DFT results

Formula, Symmetry, Case, Functional, Result, experiment
In₂SbAlN₄, "I-4, #82", -, DFT-PBEsol, density 6.104 g/cm³; mean distance to the nearest neighbour 2.024 Å; lattice constant a 4.906 Å; lattice constant c 9.819 Å; mean distance from the Sb site to its 4 nearest neighbours 2.251 Å, -
ZnIn₆SiN₈, "P3m1, #156", -, SevenNet-0 (machine-learned potential), lowest optical phonon at the zone centre (negative if imaginary) 65.60 cm⁻¹, -
AlW7, P2/m, -, DFT-PBEsol, theoretical band gap 0.00 eV, -
tetragonal SrWO₄, -, ε_biax = -4.5% in the (001) plane, DFT-r2SCAN, lattice constant a 5.201 Å; lattice constant c 12.45 Å; density 6.618 g/cm³; mean distance to the nearest neighbour 1.906 Å; shortest distance from W to its first shell of neighbours 1.788 Å; longest distance from W to its first shell of neighbours 1.788 Å, "unstrained SrWO4 (scheelite, I41/a): density 6.35 g/cm³ (calculated from X-ray cell); unstrained SrWO4 (tetragonal, I41/a): a = 5.4, c = 11.9 Å"